* low-density amorphous InGaZnO4 (4.75 g/cm³), O atom (bonded to 1 In, 1 Ga and 1 Zn; 3.96 Å from the defect) at an O vacancy (charge +2; the missing O was bonded to 1 In and 3 Zn; nearest metals In at 2.0 Å, Zn at 2.0 Å, Zn at 2.3 Å, Zn at 3.1 Å and Zn at 3.2 Å): LAK on r²SCAN geometries (remark: such values missed their lab check; a learned potential made the glass) NQCC C_Q for ¹⁷O 3.74 MHz
* a-InGaZnO (In:Ga:Zn = 1:1:4), O atom (bonded to 1 Ga and 3 Zn; 2.79 Å from the defect) at an O vacancy holding one H (charge -1; as H on metal; the missing O was bonded to 1 In and 3 Zn; nearest metals Ga at 1.5 Å, In at 1.8 Å, Zn at 2.5 Å, Zn at 2.6 Å and Zn at 3.3 Å): LAK on r²SCAN geometries (remark: such values missed their lab check; a learned potential made the glass; metals trap two of the electrons, and in HSE06 such forms are almost never as stable as charge +1) NQCC C_Q for ¹⁷O 2.56 MHz
* a-InGaZnO (In:Ga:Zn = 4:2:3), O atom (bonded to 2 In, 1 Ga and 1 Zn; 3.91 Å from the defect) at an O vacancy (charge 0; the missing O was bonded to 2 In and 1 Ga; nearest metals Ga at 1.6 Å, In at 1.8 Å, In at 1.9 Å, In at 3.1 Å and Ga at 3.3 Å): r2SCAN (remark: such values missed their lab check; a learned potential made the glass) NQCC C_Q for ¹⁷O 2.33 MHz, asymmetry parameter η of the electric field gradient tensor 0.32
* amorphous In-Zn-O with In:Zn = 1:3, O atom (bonded to 1 In and 2 Zn; 3.60 Å from the defect) at interstitial H (charge +1; as a hydroxyl; nearest metals Zn at 2.5 Å, In at 2.6 Å, Zn at 2.6 Å, Zn at 2.6 Å and Zn at 2.6 Å): HSE06 on r²SCAN geometries (remark: such values missed their lab check; a learned potential made the glass) NQCC C_Q for ¹⁷O 4.97 MHz
* amorphous In-Ga-Zn oxide (In:Ga:Zn = 2:1:1), O atom (bonded to 3 In and 1 Zn; 2.74 Å from the defect) at an O vacancy holding two H (charge +2; as one H on metal and a hydroxyl; the missing O was bonded to 4 In; nearest metals In at 2.0 Å, In at 2.3 Å, In at 2.4 Å, In at 2.7 Å and In at 3.6 Å): HSE06 on r²SCAN geometries (remark: such values missed their lab check; a learned potential made the glass) NQCC C_Q for ¹⁷O 3.03 MHz
* amorphous In-Zn-O with In:Zn = 1:1, O atom (bonded to 3 In and 1 Zn; 2.96 Å from the defect) at an O vacancy holding two H (charge +2; as one H on metal and a hydroxyl; the missing O was bonded to 3 In and 1 Zn; nearest metals Zn at 1.9 Å, In at 2.2 Å, In at 2.2 Å, In at 2.7 Å and Zn at 3.3 Å): LAK on r²SCAN geometries (remark: such values missed their lab check; a learned potential made the glass; the structure isn't a minimum in HSE06) NQCC C_Q for ¹⁷O -2.44 MHz
* amorphous In-Ga-Zn oxide (In:Ga:Zn = 1:3:2), O atom (bonded to 1 In and 2 Ga at 1.79 to 2.12 Å), defect-free, quenched sample 2: HSE06 on r²SCAN geometries (remark: such values missed their lab check; a learned potential made the glass) NQCC C_Q for ¹⁷O 5.28 MHz
* a-InGaZnO (In:Ga:Zn = 2:1:3), O atom (bonded to 2 In and 2 Zn at 1.91 to 2.43 Å), defect-free, quenched sample 1: r²SCAN with semicore states (remark: such values missed their lab check; a learned potential made the glass) NQCC C_Q for ¹⁷O -1.48 MHz
* amorphous Ga-Zn-O with Ga:Zn = 1:1, O atom (bonded to 2 Ga and 2 Zn; to 2 Ga and 1 Zn without the defect; 2.96 Å from the defect) at an O vacancy (charge 0; the missing O was bonded to 2 Ga and 1 Zn; nearest metals Ga at 1.4 Å, Zn at 1.8 Å, Ga at 2.1 Å, Ga at 3.3 Å and Zn at 3.3 Å): LAK on r²SCAN geometries (remark: such values missed their lab check; a learned potential made the glass) NQCC C_Q for ¹⁷O -3.37 MHz
* a-InGaZnO (In:Ga:Zn = 3:1:2), O atom (bonded to 1 In and 3 Zn; 2.96 Å from the defect) at an O vacancy holding one H (charge +1; as H on metal; the missing O was bonded to 1 In, 1 Ga and 2 Zn; nearest metals Ga at 1.7 Å, In at 2.2 Å, Zn at 2.9 Å, Zn at 3.0 Å and Zn at 3.0 Å): r2SCAN (remark: such values missed their lab check; a learned potential made the glass; includes a lasting rearrangement of the glass) NQCC C_Q for ¹⁷O 3.44 MHz, asymmetry parameter η of the electric field gradient tensor 0.75
* amorphous In-Ga-Zn oxide (In:Ga:Zn = 4:1:1), O atom (bonded to 2 Ga and 1 Zn; 2.98 Å from the defect) at an O vacancy (charge 0; the missing O was bonded to 1 In and 2 Ga; nearest metals Ga at 1.4 Å, In at 1.9 Å, Ga at 2.0 Å, In at 3.5 Å and In at 3.6 Å): LAK on r²SCAN geometries (remark: such values missed their lab check; a learned potential made the glass) NQCC C_Q for ¹⁷O 4.93 MHz
* amorphous In-Ga-Zn oxide (In:Ga:Zn = 1:3:6), O atom (bonded to 1 In and 3 Zn at 1.94 to 2.08 Å), defect-free, quenched sample 2: r²SCAN with semicore states (remark: such values missed their lab check; a learned potential made the glass) NQCC C_Q for ¹⁷O 1.37 MHz
* amorphous In-Ga-Zn oxide (In:Ga:Zn = 1:2:1), O atom (bonded to 2 In and 1 Ga; 2.65 Å from the defect) at an O vacancy holding one H (charge +1; as H on metal; the missing O was bonded to 3 Ga; nearest metals Ga at 1.9 Å, Ga at 2.3 Å, Ga at 2.3 Å, Zn at 2.5 Å and Ga at 3.4 Å): LAK on r²SCAN geometries (remark: such values missed their lab check; a learned potential made the glass) NQCC C_Q for ¹⁷O 5.07 MHz
* amorphous In-Ga oxide (In:Ga = 1:1), O atom (bonded to 2 In and 1 Ga at 1.89 to 2.21 Å), defect-free, quenched sample 2: r²SCAN with semicore states (remark: such values missed their lab check; a learned potential made the glass) NQCC C_Q for ¹⁷O 2.87 MHz
* a-InGaZnO (In:Ga:Zn = 2:3:1), O atom (bonded to 1 In and 2 Ga; 3.87 Å from the defect) at interstitial H (charge -1; as a hydroxyl; nearest metals Zn at 2.4 Å, In at 2.5 Å, In at 2.5 Å, In at 2.6 Å and In at 2.9 Å): LAK on r²SCAN geometries (remark: such values missed their lab check; a learned potential made the glass; metals trap two of the electrons, and in HSE06 such forms are almost never as stable as charge +1; includes a lasting rearrangement of the glass) NQCC C_Q for ¹⁷O 5.22 MHz
* amorphous In-Ga-Zn oxide (In:Ga:Zn = 5:1:6), O atom (bonded to 2 In and 2 Zn; to 2 In and 1 Zn without the defect; 3.43 Å from the defect) at interstitial H (charge -1; as a hydroxyl; nearest metals Zn at 2.1 Å, In at 2.4 Å, Zn at 2.5 Å, Zn at 2.6 Å and Zn at 2.9 Å): r2SCAN (remark: such values missed their lab check; a learned potential made the glass; the structure isn't a minimum in HSE06; it may ionize in a larger cell; metals trap two of the electrons, and in HSE06 such forms are almost never as stable as charge +1; includes a lasting rearrangement of the glass) NQCC C_Q for ¹⁷O -1.83 MHz, asymmetry parameter η of the electric field gradient tensor 0.46